Simulation summary

| crystal | symmetry | system | method | result |
|---|---|---|---|---|
| Cu3 Sn1 | Pmmn | D0a, b < c < a, (010)[001] shear, other stress components relaxed | DFT (r2SCAN) | length of the most stretched Cu–Cu bond at 0% shear strain 2.606 Å; length of the most stretched Cu–Cu bond at 1.4% shear strain 2.626 Å; length of the most stretched Cu–Cu bond at 3.5% shear strain 2.662 Å; length of the most stretched Cu–Cu bond at 7% shear strain 2.740 Å; length of the most stretched Cu–Cu bond at 8.8% shear strain 2.790 Å; length of the most stretched Cu–Cu bond at 10.5% shear strain 2.844 Å |
| Cu | Fm-3m | ordered alloy with Ge on 1 of 16 Cu sites, neutral Cu15Ge cell of symmetry Im-3m, in tension along [110], other stresses relaxed | DFT (r2SCAN) | length of the most stretched Cu–Cu bond at 8.1% tensile strain 2.774 Å; length of the most stretched Cu–Cu bond at 8.8% tensile strain 2.790 Å; length of the most stretched Cu–Cu bond at 10% tensile strain 2.822 Å |